{"formula": "Zr7TaAu2C4As2", "sg": "P3m1", "case": "middle pair", "xc": "HISS", "near-Fermi-level density of states (DOS, window half-width ≈ 0.4 eV) [states/eV per atom]": 0.379}
{"formula": "ZnN6", "sg": "C2", "xc": "DD-PBE0", "calculated largest spacing between adjacent energy levels near the Fermi level [eV]": 6.533, "calculated energy gap between occupied and unoccupied states [eV]": 6.533}
{"formula": "C3N2H4I", "sg": "C2/m", "case": "free-standing 2D crystal, 2 monolayers", "xc": "DFT-LDA", "cleavage energy [J m-2]": 0.27}
{"formula": "Zr2O", "sg": "P4_2/mnm", "case": "(001) facet, 4.9 Å thick film", "xc": "r2SCAN+D3(BJ)-ATM", "near-Fermi-level density of states (DOS, window half-width ≈ 0.2 eV) [states/eV per atom]": 0.657}
{"formula": "FeCoPt", "sg": "I4mm", "case": "(110) facet, 9.5 Å thick film", "xc": "DFT (PBEsol)", "magnetic moment per atom [Bohr magnetons per atom]": 1.64}
{"formula": "Ge7SbSSe6Te", "sg": "P1", "case": "close pair", "xc": "HSE06 hybrid DFT", "calculated largest spacing between adjacent energy levels near the Fermi level [eV]": 0.423, "calculated energy gap between occupied and unoccupied states [eV]": 0.423}
{"formula": "CaSiF6", "sg": "R-3", "case": "neutral Si vacancy, 32-atom cell, from the pure elements", "xc": "HSE06 hybrid DFT", "remark": "doubtful: it includes the strain energy of another functional's geometry", "ΔEf [eV]": 20.87}
{"formula": "Y2VAsO8", "sg": "I-4m2", "case": "(100) facet, 7.1 Å thick film", "xc": "HSE06 hybrid DFT", "surface formation energy [J m-2]": 0.57}
{"formula": "MgTb", "sg": "Pm-3m", "case": "(110) surface, 8.0 Å film", "xc": "DFT (PBEsol)", "near-Fermi-level density of states (DOS, window half-width ≈ 0.2 eV) [states/eV per atom]": 4.328, "spin polarization around the Fermi energy [%]": -73.79, "maximum local spin moment [Bohr magnetons]": 5.910}
{"formula": "lithium metal", "case": "(0001) slab, ~15 Å thick, outermost Li replaced by Ag", "xc": "DFT (PBEsol)", "near-Fermi-level density of states (DOS, window half-width ≈ 0.2 eV) [states/eV per atom]": 0.380}
{"formula": "TaPd8", "sg": "I4/mmm", "xc": "r2SCAN meta-GGA", "unit cell dimension a [Å]": 8.289, "c-axis lattice parameter [Å]": 3.937, "theoretical density [g/cc]": 12.67, "nearest-neighbor distance averaged over all atoms [Å]": 2.719, "minimum interatomic distance [Å]": 2.709}
{"formula": "Hf2V3Rh", "sg": "R-3m", "case": "point defect Zr_{Hf}, sublattice concentration 1/8", "xc": "MVS", "remark": "doubtful: the average over energy may be far from the value at the Fermi level itself, and can even change the other way", "near-Fermi-level density of states (DOS, window half-width ≈ 0.4 eV) [states/eV per atom]": 0.751}
{"formula": "K2PbSnAs2", "sg": "P3m1", "case": "neutral point defect As_{Sn}, 24-atom host supercell", "xc": "r2SCAN+rVV10", "remark": "doubtful: the moment doesn't fit the electron count, so bands are partly filled on this k-mesh", "calculated energy gap between occupied and unoccupied states [eV]": 0.000}
{"formula": "ordered Sn1.5GeSi0.5N4", "sg": "R3m", "xc": "DFT-LDA", "calculated largest spacing between adjacent energy levels near the Fermi level [eV]": 0.738, "calculated energy gap between occupied and unoccupied states [eV]": 0.738}
{"formula": "PdAuSn8", "sg": "P2/c", "xc": "MS2", "near-Fermi-level density of states (DOS, window half-width ≈ 0.4 eV) [states/eV per atom]": 0.400}
{"formula": "chalcopyrite cadmium tin arsenide", "case": "point defect Cu_{Cd}, sublattice concentration 1/8", "xc": "DFT-LDA", "remark": "doubtful: it includes the strain energy of another functional's geometry", "energy of substitution [eV]": 0.85}
{"formula": "Ta2CSeTe", "sg": "P3m1", "case": "free-standing 2D crystal, 1-layer-thick film", "xc": "MS-B86bl", "calculated band gap Eg [eV]": 0.00}
{"formula": "Y8P3S4", "sg": "C2/m", "case": "neutral P vacancy (site 2 of 2), 30-atom cell, from the pure elements", "xc": "PET-OMat-S (machine-learned potential)", "ΔEf [eV]": 3.60}
{"formula": "CuAlSeTe", "sg": "Cc", "xc": "WC", "remark": "doubtful: it includes the strain energy of another functional's geometry", "heat of formation [eV per atom]": -0.39}
{"formula": "YNi2Zn4", "sg": "P4_2/mnm", "case": "(001) facet, 4.0 Å thick film", "xc": "DFT (PBEsol)", "near-Fermi-level density of states (DOS, window half-width ≈ 0.2 eV) [states/eV per atom]": 0.621}
{"formula": "K2Mo3As3", "sg": "P-6m2", "xc": "HSE12s", "near-Fermi-level density of states (DOS, window half-width ≈ 0.4 eV) [states/eV per atom]": 0.331}
{"formula": "sodium uranate(V)", "sg": "Pnma", "case": "point defect Cl_{O} (4-fold site), sublattice concentration 1/24", "xc": "DFT (PBEsol)", "unit cell dimension a [Å]": 5.897, "cell parameter along the b axis [Å]": 8.436, "c-axis lattice parameter [Å]": 5.773, "average nearest-neighbor distance at the 4-coordinate dopant site [Å]": 2.641, "per-atom volume change ΔV/V0 [%]": 2.585}
{"formula": "monoclinic yttrium niobate", "case": "point defect Hf_{Nb}, sublattice concentration 1/4", "xc": "DFT (PBEsol)", "energy of substitution [eV]": 0.77}
{"formula": "CuSbTe", "sg": "P2_13", "case": "point defect S_{Te}, sublattice concentration 1/8", "xc": "DFT (PBEsol)", "near-Fermi-level density of states (DOS, window half-width ≈ 0.4 eV) [states/eV per atom]": 0.459}